hydrolytic Si–C scission aided by NH₃(aq) in the Si(OSiH₃)₂(OH)-CH₃ cluster representing a low-k SiCOH dielectric, 3 further explicit waters, etchant at 1 mol/L, associative path by LC-ωPBE-D3(BJ)/SMD//B3LYP-D4 (remark: this method missed its lab check) → Gibbs free energy of the reactant complex relative to the separated reactants at 25 °C 19.7 kJ/mol, Gibbs free energy of the first transition state (Si-O bond formation and H transfer) relative to the separated reactants at 25 °C 68.5 kJ/mol, ΔG(INT) vs. separated reactants (adduct, 25 °C) 60.7 kJ/mol, Gibbs energy at 25 °C of the second transition state, where the Si–C bond is cleaved and hydrogen is transferred, referenced to infinitely separated reactants 168.9 kJ/mol, ΔG of the product complex vs. separated reactants (25 °C) -73.1 kJ/mol